Q: What does optB88-vdW//rev-vdW-DF2 give for the reaction Ir(cyclo[CCH2CH2CHCHCH2CH2CH])(EtCp)* → Ir(EtCp)* + cyclo[CCH2CH2CHCHCH2CH2CH]* on Si-terminated IrSi(011) (axes b < a < c) (remark: the same calculation in rev-vdW-DF2 missed its lab check; the path may rise further; the barrier may be far too high, as the path may not begin at the reactant's lowest pose; only an estimate, as no saddle converged)?
A: The E_a from the adsorbed reactant is 1.34 eV.

Q: What does r²SCAN+rVV10//rev-vdW-DF2 give for the reaction BH2OH* → BH2* + OH* on Mo(321) (remark: the same calculation in rev-vdW-DF2 missed its lab check)?
A: The E_a from the adsorbed reactant is 0.31 eV and the E_a,app (from the gas-phase reactant) is -2.04 eV.

Q: What does optB88-vdW//rev-vdW-DF2 give for HI* → H* + I* on Si-terminated tetragonal MoSi2(112) (remark: the same calculation in rev-vdW-DF2 missed its lab check)?
A: The E_a from the adsorbed reactant is 0.07 eV and the E_a,app (from the gas-phase reactant) is -0.30 eV.

Task: estimate the rev-vdW-DF2 result for the reaction Rh(cod)(Cp)* → Rh(cyclo[CH2CH2CHCHCH2CHCHCH])(Cp)* + H* on Rh(111) precovered with 5.1 H per nm² (1.57 nm² cell, cod: 1,5-cyclooctadiene) (remark: this method missed its lab check on clean surfaces' barriers).
Answer: E_a from the adsorbed reactant 0.81 eV and transition-state energy relative to that on the clean surface, both referenced to the gas phase 0.05 eV

Task: estimate the optB88-vdW//rev-vdW-DF2 result for cyclo[CH(SiI3)CHCHCHCH](ads) → cyclo[CH(SiI2)CHCHCHCH](ads) + I(ads) over Si-terminated NiSi2 (111) (remark: the same calculation in rev-vdW-DF2 missed its lab check).
Answer: E_a from the adsorbed reactant 0.67 eV and E_a,app (from the gas-phase reactant) -1.13 eV

Task: estimate the rev-vdW-DF2 result for the surface reaction HCOOH(ads) → COOH(ads) + H(ads) on Ru(0001) precovered with 1.3 ethylcyclopentadienyl groups per nm² (1.59 nm² of surface per periodic cell) (remark: this method missed its lab check on clean surfaces' barriers).
Answer: E_a from the adsorbed reactant 0.15 eV and reverse activation barrier from the separately adsorbed products 1.06 eV

Q: What does RPBE//rev-vdW-DF2 give for CH2CH* → CH2C* + H* on Ru/Si-terminated RuSi(110) with the CsCl structure?
A: The E_a from the adsorbed reactant is 0.30 eV.

Q: What does rev-vdW-DF2 give for the reaction CH3CHNCH3* → CH3CNCH3* + H* on Cu(111) (remark: this method missed its lab check)?
A: The E_a from the adsorbed reactant is 0.98 eV and the E_a,app (from the gas-phase reactant) is 0.26 eV.

Q: What does RPBE//rev-vdW-DF2 give for the reaction Ni(Cp)* → Ni* + (Cp)* on Ni-terminated δ-Ni2Si(100) (axes b < a < c) (remark: the saddle has no imaginary mode on a rigid slab)?
A: The E_a from the adsorbed reactant is 0.54 eV.

Q: What does rev-vdW-DF2 give for the reaction CH3O* → CH3* + O* on Si-terminated CoSi2(111) (remark: this method missed its lab check)?
A: The E_a from the adsorbed reactant is 1.84 eV.

Q: What does RPBE//rev-vdW-DF2 give for the reaction Co(tmeda)Cl2* → CoCl2* + tmeda* on Co(0001) (tmeda: tetramethylethylenediamine) (remark: a bond is so stretched that an adsorbate may be little more than its pieces; a lower path, on which other bonds change too, may exist; the barrier may be far too high, as the path may not begin at the reactant's lowest pose; it probably has a faster way to split; only an estimate, as no saddle converged)?
A: The E_a from the adsorbed reactant is 2.16 eV.

Q: What does RPBE//rev-vdW-DF2 give for the reaction Al(CH2CHCH2)Cl2* → AlCl2* + CH2CHCH2* on Al/Co-terminated CoAl(110) (remark: the saddle has no imaginary mode on a rigid slab; the top lies below the separated reactants or products)?
A: The E_a from the adsorbed reactant is -0.02 eV and the E_a,app (from the gas-phase reactant) is -1.51 eV.

Q: What does rev-vdW-DF2 give for the surface reaction CHCHCHCHCH(ads) → CHCHCCHCH(ads) + H(ads) on C49-TiSi2(021) with Si termination (lattice parameters a < c < b) (remark: this method missed its lab check; the barrier may be too low, as DFT didn't follow the whole path)?
A: The E_a from the adsorbed reactant is 0.25 eV.

Q: What does rev-vdW-DF2 give for the reaction Mo(N(CH3)2)(NH2)* → Mo(HN(CH3)2)(NH)* on Mo/N-terminated β-Mo2N(001) (remark: this method missed its lab check)?
A: The E_a from the adsorbed reactant is 2.04 eV.

Q: What does rev-vdW-DF2 give for Al(CH3)3Cl* → Al(CH3)2Cl* + CH3* on W(110) (remark: this method missed its lab check; a bond is so stretched that an adsorbate may be little more than its pieces; the barrier may be far too high, as the path may not begin at the reactant's lowest pose; the path may not begin at the reactant's pose)?
A: The E_a from the adsorbed reactant is 1.53 eV.

Q: What does r²SCAN+rVV10//rev-vdW-DF2 give for CH3CO* → CH3* + CO* on Pt(111) (remark: the same calculation in rev-vdW-DF2 missed its lab check)?
A: The E_a from the adsorbed reactant is 1.38 eV.

Q: What does r²SCAN+rVV10//rev-vdW-DF2 give for SiCH3* → CH3* + Si* on the Al-terminated θ-CuAl2(001) surface (remark: the same calculation in rev-vdW-DF2 missed its lab check)?
A: The E_a from the adsorbed reactant is 0.84 eV.

Task: estimate the RPBE//rev-vdW-DF2 result for the O-transfer step from adsorbed OSiO to the Ir(111) surface, OSiO* → SiO* + O*.
Answer: E_a from the adsorbed reactant 0.85 eV

Task: estimate the optB88-vdW//rev-vdW-DF2 result for the reaction AlH(N(CH3)2)2* → AlH(N(CH3)2)* + N(CH3)2* on Al/Ni-terminated NiAl(110) (remark: the same calculation in rev-vdW-DF2 missed its lab check).
Answer: E_a from the adsorbed reactant 1.20 eV and E_a,app (from the gas-phase reactant) -1.45 eV

Q: What does rev-vdW-DF2 give for AlH(Me-amd)* → AlH* + Me-amd* over Ni(111) (Me-amd: N,N'-dimethylacetamidinate) (remark: this method missed its lab check)?
A: The E_a from the adsorbed reactant is 0.41 eV.

Q: What does RPBE//rev-vdW-DF2 give for the fragmentation of surface-bound CH3C into surface-bound CH3 and a carbon adatom on the silicon-terminated (011) face of MnP-type RhSi (axes chosen so that b < a < c)?
A: The E_a from the adsorbed reactant is 1.70 eV.

Task: estimate the RPBE//rev-vdW-DF2 result for the reaction CH3C(CH)CH* → CH3CCH* + CH* on Al/Rh-terminated RhAl(110) (remark: the saddle has no imaginary mode on a rigid slab; the barrier may be too low, as DFT didn't follow the whole path).
Answer: E_a from the adsorbed reactant 1.33 eV